Simulation summary

chalcopyrite AgAlS2 [I-42d] (-1% biaxial strain in the (100) plane) was studied in PBEsol+D3, where its strain energy Es equals 0.832 meV atom⁻¹ and its average in-plane stress (tensile positive) equals -0.649 GPa. ordered CdS0.5Se0.25Te0.25 [P3m1] (-3% uniaxial strain along [0001], other dimensions held) was studied in Stillinger-Weber (force field), where its strain energy Es equals 8.197 meV atom⁻¹ and its uniaxial stress (tension positive) equals -3.215 GPa. ordered Cd0.25Hg0.75Te [I-42m] (-2% biaxial strain in the (100) plane) was studied in Stillinger-Weber (force field), where its strain energy Es equals 4.512 meV atom⁻¹ and its average in-plane stress (tensile positive) equals -1.084 GPa. IrBiS [P213] (-3.6% uniaxial strain along [001]) was studied in r²SCAN+D3(BJ)+SOC, where its strain energy Es equals 20.73 meV atom⁻¹ and its uniaxial stress (tension positive) equals -9.588 GPa. Within PET-OMat-S (machine-learned potential), F6 Ti1 Y1 [Fm-3m] (+0.5% biaxial strain in the (110) plane) is found to have a strain energy Es of 0.362 meV atom⁻¹ and an average in-plane stress (tensile positive) of 0.640 GPa. ordered Si0.25Ge0.75 [P3m1] (+3% biaxial strain in the (0001) plane) was studied in PET-MAD-S 1.6 (machine-learned potential), where its strain energy Es equals 18.73 meV atom⁻¹ and its average in-plane stress (tensile positive) equals 4.270 GPa. Mg2 O5 Sc2 [P6_3/mmc] (-4.5% uniaxial strain along [1-100]) was studied in rigid-ion Morse (force field), where its strain energy Es equals 7.364 meV atom⁻¹ and its uniaxial stress (tension positive) equals -3.837 GPa. Within PET-MAD-S 1.6 (machine-learned potential), NiAgPd2In2 [P3m1] (-1% biaxial strain in the (11-20) plane) is found to have a strain energy Es of 2.104 meV atom⁻¹ and an average in-plane stress (tensile positive) of -2.111 GPa. Within GFN1-xTB (tight binding), Co6 Si6 Zr1 [P6/mmm] (+2.25% shear strain between [1-100] and [0001]) is found to have a strain energy Es of 1.534 meV atom⁻¹ and a tangential stress of 1.716 GPa. Ag1 C2 N3 [Pnma] (+2.4% biaxial strain in the (100) plane) was studied in DFT (PBEsol), where its strain energy Es equals 0.157 meV atom⁻¹ and its average in-plane stress (tensile positive) equals 0.273 GPa. ordered In0.5Ga0.25Al0.25N [Amm2] (+1% uniaxial strain along [100]) was studied in revTPSS, where its strain energy Es equals 0.702 meV atom⁻¹ and its uniaxial stress (tension positive) equals 1.905 GPa. Within SevenNet-0 (machine-learned potential), corundum-type Mg4Ta2O9 (+3% biaxial strain in the (11-20) plane) is found to have a strain energy Es of 15.38 meV atom⁻¹ and an average in-plane stress (tensile positive) of 7.102 GPa. L12 Pt3Ga [Pm-3m] (+6.75% shear strain between [110] and [001]) was studied in PET-OMat-S (machine-learned potential), where its strain energy Es equals 19.10 meV atom⁻¹ and its tangential stress equals 5.932 GPa. Within MACE-MPA-0+D3(BJ) (machine-learned potential), B-Ta2O5 [C2/c] (+1.5% biaxial strain in the (001) plane) is found to have a strain energy Es of 4.415 meV atom⁻¹ and an average in-plane stress (tensile positive) of 3.834 GPa. Within PET-MAD-S 1.6 (machine-learned potential), ordered MgSn0.5Si0.5As2 [I-4] (-1% biaxial strain in the (100) plane) is found to have a strain energy Es of 1.236 meV atom⁻¹ and an average in-plane stress (tensile positive) of -0.791 GPa. Within EAM (force field), Fe2 Pd5 [C2/c] (-2.4% uniaxial strain along [010]) is found to have a strain energy Es of 4.123 meV atom⁻¹ and a uniaxial stress (tension positive) of -3.894 GPa.